DFT results

rhombohedral Ag$_{5}$Al$_{2}$ (R$\bar{3}$m), (10$\bar{1}$1) slab, 5.0-Å-thick slab by DFT (r2SCAN) (remark: doubtful: the cells may differ in a second way, such as a distortion that only some of them made, so their differences needn't come from the stated change) → surface energy 0.96 J/m²
SrMgZn, (001)-oriented slab, about 8 Å thick, orientation given in the ordered crystal's axes, with europium in place of the outermost strontium by LDA+U → net moment 2.39 μB per atom
orthorhombic NbW$_{2}$Al (Immm) by PET-OMAD-S (machine-learned potential) (remark: doubtful: it relaxed to a cell whose proportions differ from the given one's by over 8%) → volume 15.9 Å³ per atom
Rb3TcO4 (I-42m) by SG4 (remark: doubtful) → hole mass (harmonic mean over directions) 5.460 m_e